DFT results

monoclinic hafnium(IV) oxide, Al_{Hf}–Nb_{Hf} center, charge 0, atom: O with 1 Al at 2.02 Å, 1 Nb at 2.05 Å and 1 Hf at 2.13 Å, 2.0 Å from the defect
functional: HSE06 ΔSCF on r2SCAN geometries
remark: such values missed their lab check
core-level O 1s binding-energy shift (relative to the same site in the perfect crystal): -0.02 eV
core-level O 1s binding-energy shift (relative to the mean over O's sites in the perfect crystal): -0.28 eV